{"compound": "Bi2Te3", "space_group": "R-3m", "method": "PBE+D3", "computed smallest direct gap [eV]": 0.262, "expt.": "smallest direct gap 0.18 eV"}
{"compound": "hexagonal Zn4InScO7", "space_group": "P63/mmc, hexagonal", "method": "DFT-PBE", "computed smallest direct gap [eV]": 1.215}
{"compound": "orthorhombic Sc2InAl3N6", "space_group": "Amm2, orthorhombic", "system": "+1% biaxial strain in the (001) plane", "method": "DFT-PBE", "computed smallest direct gap [eV]": 0.940}
{"compound": "cubic AlGe2TaO6", "space_group": "Fm-3m, cubic", "system": "at 4 GPa", "method": "DFT (LDA)", "computed smallest direct gap [eV]": 1.980}
{"compound": "Mg3PAs", "space_group": "Pmm2", "system": "+3% biaxial strain in the (001) plane", "method": "HSE06@PBE", "computed smallest direct gap [eV]": 1.744}
{"compound": "Sn2ZrTiO6", "space_group": "P4/mmm", "system": "on the lattice of Pb2ZrTiO6", "method": "mBJ", "computed smallest direct gap [eV]": 1.621}
{"compound": "K3Na3Cu6As4", "space_group": "Cm", "system": "-0.75% biaxial strain in the (001) plane", "method": "DFT-PBE", "computed smallest direct gap [eV]": 0.741}
{"compound": "Ge8SSe4Te3", "space_group": "Pm", "system": "+4.5% uniaxial strain along [010], other dimensions held", "method": "rVV10", "computed smallest direct gap [eV]": 0.654}